First-principles data

At the DFT-PBEsol level, Sb substituting for S in Cd2HgSTe2 (space group I-4m2) (1 in 5) (remark: doubtful: the moment doesn't fit the electron count, so bands are partly filled on this k-mesh) shows a net magnetic moment of the simulation cell (spin only) of 0.888 μ_B and a highest spin moment of any atom of 0.204 μ_B. According to DFT-PBEsol, an Al dopant on a Ge site in SnGe4SiN8 (space group I-4, tetragonal) (1 in 8) has a net magnetic moment of the simulation cell (spin only) of 1 μ_B and a highest spin moment of any atom of 0.095 μ_B. At the DFT-PBEsol level, a S dopant on a N site in antiperovskite PtCr3N (1 in 8) (remark: doubtful: the cells may be in different spin or electronic states, so their differences needn't come from the stated change) shows a net magnetic moment of the simulation cell (spin only) of 3.649 μ_B. According to DFT-PBEsol, a neutral H vacancy defect in kieserite-type H2NiSeO5 (36-atom cell) has a net magnetic moment of the simulation cell (spin only) of 7.002 μ_B and a highest spin moment of any atom of 1.549 μ_B. At the DFT-r2SCAN level, a neutral Co self-interstitial in half-Heusler CoNbGe (48-atom cell) (remark: doubtful: the moment doesn't fit the electron count, so bands are partly filled on this k-mesh) shows a net magnetic moment of the simulation cell (spin only) of 2.556 μ_B and a highest spin moment of any atom of 1.590 μ_B. At the DFT-r2SCAN level, a neutral Ga vacancy (site 1 of 3) in Ga7N3As4 (space group R3) (42-atom cell) (remark: doubtful) shows a net magnetic moment of the simulation cell (spin only) of 1.075 μ_B. According to DFT-PBEsol, a neutral Rb vacancy defect in AgScRb2F6 (space group Fm-3m, cubic) (30-atom cell) (remark: doubtful: two programs disagree under PBEsol) has a net magnetic moment of the simulation cell (spin only) of 0.273 μ_B. According to r²SCAN+rVV10, a Sb dopant on a Se site (site 2 of 5) in Cd8S3Se5 (space group P3m1, trigonal) (1 in 15) (remark: doubtful: the moment doesn't fit the electron count, so bands are partly filled on this k-mesh) has a net magnetic moment of the simulation cell (spin only) of 0.556 μ_B and a highest spin moment of any atom of 0.167 μ_B. At the PBEsol+SOC level, a Cu dopant on a Ti site in geikielite (magnesium titanium trioxide) (space group R-3, rhombohedral) (25% Cu) shows a net magnetic moment of the simulation cell (spin only) of 0.999 μ_B, a highest spin moment of any atom of 0.402 μ_B and a largest absolute orbital contribution to an atom's magnetic moment of 0.028 μ_B. According to N12, a neutral Sc antisite on the Bi site (3-fold site) in Bi4Sc2Ba3 (space group C2/m, monoclinic) (27-atom cell) (remark: doubtful: the moment doesn't fit the electron count, so bands are partly filled on this k-mesh) has a net magnetic moment of the simulation cell (spin only) of 2.193 μ_B and a highest spin moment of any atom of 0.445 μ_B. According to DFT-PBEsol, a Cl dopant on an O site (site 3 of 4) in beta-gadolinium molybdate (space group P-421m, tetragonal) (1 in 24) has a net magnetic moment of the simulation cell (spin only) of 29 μ_B and a highest spin moment of any atom of 6.872 μ_B. At the WC level, a neutral Ge vacancy defect in Sr3Ga3Ge2TaO14 (space group P321, trigonal) (46-atom cell) shows a net magnetic moment of the simulation cell (spin only) of 2 μ_B and a highest spin moment of any atom of 1.003 μ_B. According to DFT-PBEsol, As substituting for S (site 3 of 3) in La3AgSnS7 (space group P63) (1 in 28) has a net magnetic moment of the simulation cell (spin only) of 1 μ_B and a highest spin moment of any atom of 0.301 μ_B. At the r²SCAN+rVV10 level, a Ge dopant on a Bi site (site 1 of 2) in Bi2Sr2O5 (space group Pnma, orthorhombic) (1 in 8) shows a net magnetic moment of the simulation cell (spin only) of 1 μ_B and a highest spin moment of any atom of 0.126 μ_B. According to DFT-PBEsol, a neutral C vacancy in CsCO3 (space group R-3c) (40-atom cell) (remark: doubtful: the moment doesn't fit the electron count, so bands are partly filled on this k-mesh) has a net magnetic moment of the simulation cell (spin only) of 4.673 μ_B and a highest spin moment of any atom of 0.210 μ_B. According to DFT-PBEsol, a neutral P vacancy defect in Na2KPO3S (space group Cm, monoclinic) (32-atom cell) has a net magnetic moment of the simulation cell (spin only) of 1 μ_B and a highest spin moment of any atom of 0.027 μ_B. At the DFT-PBEsol level, Sb substituting for Te (site 1 of 2) in Li2In2STe3 (space group C2) (1 in 12) shows a net magnetic moment of the simulation cell (spin only) of 1 μ_B and a highest spin moment of any atom of 0.332 μ_B. At the DFT-PBEsol level, an Ir dopant on a Ta site in wolframite-type scandium orthotantalate (25% Ir) shows a net magnetic moment of the simulation cell (spin only) of 2 μ_B. At the WC level, S substituting for I (site 1 of 2) in a sheet of ZrI2 (1 in 24) shows a net magnetic moment of the simulation cell (spin only) of 1 μ_B and a highest spin moment of any atom of 0.273 μ_B. At the DFT-r2SCAN level, a Se dopant on an Al site in calcium titanate-type magnesium aluminium oxide (1 in 12) shows a net magnetic moment of the simulation cell (spin only) of 1 μ_B. According to OFR2, a Cl dopant on a C site (next to 3 Cr and 3 Ti) in Cr3TiC2Si2 (space group P3m1, trigonal) (1 in 8) (remark: doubtful) has a net magnetic moment of the simulation cell (spin only) of 5.032 μ_B. At the vdW-DF-cx level, a Fe dopant on a Pt site in 1T-platinum disulphide (1 in 9) (remark: doubtful: the moment doesn't fit the electron count, so bands are partly filled on this k-mesh) shows a net magnetic moment of the simulation cell (spin only) of 1.482 μ_B and a highest spin moment of any atom of 1.148 μ_B. At the DFT-PBEsol level, a neutral Cl vacancy (next to 3 Cd) in a sheet of MgCd2Cl6 (27-atom cell) shows a net magnetic moment of the simulation cell (spin only) of 1 μ_B and a highest spin moment of any atom of 0.124 μ_B. At the DFT (LDA) level, a neutral Bi vacancy defect (site 1 of 2) in FeBi2TiO6 (space group R3, rhombohedral) (30-atom cell) shows a net magnetic moment of the simulation cell (spin only) of 15 μ_B and a highest spin moment of any atom of 4.073 μ_B.